Computed values

r²SCAN gives V2Bi4O11 (#5) an avg. Bader vol. (Bi) of 18.2 Å3, an avg. Bader vol. (V) of 7.1 Å3 and an avg. Bader vol. (O) of 13.4 Å3.

r²SCAN predicts that double perovskite InCa2SbO6 has an avg. Bader vol. (Ca) of 11.6 Å3, an avg. Bader vol. (In) of 11.3 Å3, an avg. Bader vol. (Sb) of 8.8 Å3 and an avg. Bader vol. (O) of 13.6 Å3.

r²SCAN+U predicts that GaMn2O4 (#91) has an avg. Bader vol. (Mn) of 9.9 Å3, an avg. Bader vol. (Ga) of 7.1 Å3 and an avg. Bader vol. (O) of 12.5 Å3.

r²SCAN gives GdP7 (#14) an avg. Bader vol. (Gd) of 17.9 Å3 and an avg. Bader vol. (P) of 19.6 Å3.

r²SCAN gives NH4PbCl3 (#146) an avg. Bader vol. (N) of 17.0 Å3, an avg. Bader vol. (H) of 3.1 Å3, an avg. Bader vol. (Pb) of 24.9 Å3 and an avg. Bader vol. (Cl) of 34.8 Å3.

r²SCAN predicts that Zn6CaGe2 (#123) has an avg. Bader vol. (Ca) of 14.1 Å3, an avg. Bader vol. (Zn) of 15.1 Å3 and an avg. Bader vol. (Ge) of 24.0 Å3.

r²SCAN predicts that ordered Na2ZnSn0.5Ge0.5 (#38) has an avg. Bader vol. (Na) of 11.2 Å3, an avg. Bader vol. (Zn) of 27.9 Å3, an avg. Bader vol. (Sn) of 52.5 Å3 and an avg. Bader vol. (Ge) of 44.7 Å3.

r²SCAN predicts that CoFe2 (#12) has an avg. Bader vol. (Fe) of 11.3 Å3 and an avg. Bader vol. (Co) of 11.8 Å3.

r²SCAN predicts that Ba4Au9In13 (P-6m2) has an avg. Bader vol. (Ba) of 27.4 Å3, an avg. Bader vol. (Au) of 28.0 Å3 and an avg. Bader vol. (In) of 22.5 Å3.

r²SCAN gives TiRb2Si3O9 (#176) an avg. Bader vol. (Rb) of 24.7 Å3, an avg. Bader vol. (Ti) of 6.7 Å3, an avg. Bader vol. (Si) of 2.8 Å3 and an avg. Bader vol. (O) of 15.7 Å3.

r²SCAN+rVV10 predicts that K2SmP2S7 (C2) has an avg. Bader vol. (K) of 21.6 Å3, an avg. Bader vol. (Sm) of 17.8 Å3, an avg. Bader vol. (P) of 10.2 Å3 and an avg. Bader vol. (S) of 31.3 Å3.

r²SCAN+rVV10 gives K2HgSe (Fm-3m) an avg. Bader vol. (K) of 20.5 Å3, an avg. Bader vol. (Hg) of 36.7 Å3 and an avg. Bader vol. (Se) of 43.3 Å3.

r²SCAN gives PtAu2Sn4 (C2/m) an avg. Bader vol. (Pt) of 23.1 Å3, an avg. Bader vol. (Au) of 24.5 Å3 and an avg. Bader vol. (Sn) of 22.3 Å3.

r²SCAN predicts that ScZr2NbZn8 (R3m) has an avg. Bader vol. (Sc) of 12.1 Å3, an avg. Bader vol. (Zr) of 16.5 Å3, an avg. Bader vol. (Nb) of 18.9 Å3 and an avg. Bader vol. (Zn) of 16.1 Å3.

r²SCAN gives Au4Mg4Y3 (#71) an avg. Bader vol. (Y) of 17.1 Å3, an avg. Bader vol. (Mg) of 7.5 Å3 and an avg. Bader vol. (Au) of 41.0 Å3.

r²SCAN gives TiBaGe2O7 (#5) an avg. Bader vol. (Ba) of 22.1 Å3, an avg. Bader vol. (Ti) of 7.3 Å3, an avg. Bader vol. (Ge) of 8.0 Å3 and an avg. Bader vol. (O) of 14.5 Å3.

r²SCAN+rVV10 predicts that C18H15ClN2O2 (#2) has an avg. Bader vol. (C) of 9.5 Å3, an avg. Bader vol. (H) of 6.5 Å3, an avg. Bader vol. (O) of 17.7 Å3, an avg. Bader vol. (N) of 11.3 Å3 and an avg. Bader vol. (Cl) of 30.3 Å3.

r²SCAN+rVV10 gives Bi2FeCe4 (#139) an avg. Bader vol. (Ce) of 24.0 Å3, an avg. Bader vol. (Fe) of 17.7 Å3 and an avg. Bader vol. (Bi) of 45.0 Å3.

r²SCAN predicts that AuAg3Pt3 (#176) has an avg. Bader vol. (Pt) of 17.2 Å3, an avg. Bader vol. (Ag) of 14.9 Å3 and an avg. Bader vol. (Au) of 18.1 Å3.

r²SCAN+U gives W3O8 (#65) an avg. Bader vol. (W) of 9.1 Å3 and an avg. Bader vol. (O) of 12.4 Å3.

r²SCAN gives IrRhMgSi (#216) an avg. Bader vol. (Mg) of 4.5 Å3, an avg. Bader vol. (Rh) of 17.1 Å3, an avg. Bader vol. (Ir) of 20.7 Å3 and an avg. Bader vol. (Si) of 10.8 Å3.

r²SCAN predicts that AgSr2Ba5 (#55) has an avg. Bader vol. (Ba) of 57.5 Å3, an avg. Bader vol. (Sr) of 51.6 Å3 and an avg. Bader vol. (Ag) of 54.2 Å3.

r²SCAN predicts that TaYN2 (#194) has an avg. Bader vol. (Y) of 11.9 Å3, an avg. Bader vol. (Ta) of 12.5 Å3 and an avg. Bader vol. (N) of 11.9 Å3.

r²SCAN gives Tc2Ra3O8 (#166) an avg. Bader vol. (Ra) of 26.8 Å3, an avg. Bader vol. (Tc) of 12.7 Å3 and an avg. Bader vol. (O) of 15.9 Å3.

r²SCAN gives PtRhSb (#216) an avg. Bader vol. (Rh) of 18.3 Å3, an avg. Bader vol. (Pt) of 21.7 Å3 and an avg. Bader vol. (Sb) of 16.0 Å3.

r²SCAN+rVV10 predicts that Bi2InCs2 (#12) has an avg. Bader vol. (Cs) of 40.9 Å3, an avg. Bader vol. (In) of 31.4 Å3 and an avg. Bader vol. (Bi) of 48.9 Å3.

r²SCAN predicts that Sr6Rh2Pt (P-31m) has an avg. Bader vol. (Sr) of 27.1 Å3, an avg. Bader vol. (Rh) of 52.4 Å3 and an avg. Bader vol. (Pt) of 57.6 Å3.

r²SCAN+U gives SrFe12O19 (P63/mmc) an avg. Bader vol. (Sr) of 17.1 Å3, an avg. Bader vol. (Fe) of 7.9 Å3 and an avg. Bader vol. (O) of 12.4 Å3.

r²SCAN gives Zn8Ir4La (#139) an avg. Bader vol. (La) of 20.0 Å3, an avg. Bader vol. (Ir) of 20.3 Å3 and an avg. Bader vol. (Zn) of 13.1 Å3.

r²SCAN predicts that InNb6Te8 (P-6) has an avg. Bader vol. (In) of 30.5 Å3, an avg. Bader vol. (Nb) of 16.2 Å3 and an avg. Bader vol. (Te) of 30.5 Å3.

r²SCAN predicts that SrLaAuZn (F-43m) has an avg. Bader vol. (Sr) of 19.3 Å3, an avg. Bader vol. (La) of 25.3 Å3, an avg. Bader vol. (Au) of 35.5 Å3 and an avg. Bader vol. (Zn) of 28.6 Å3.

r²SCAN predicts that Tm2Rh3Ge5 (C2/c) has an avg. Bader vol. (Tm) of 15.6 Å3, an avg. Bader vol. (Rh) of 19.3 Å3 and an avg. Bader vol. (Ge) of 17.0 Å3.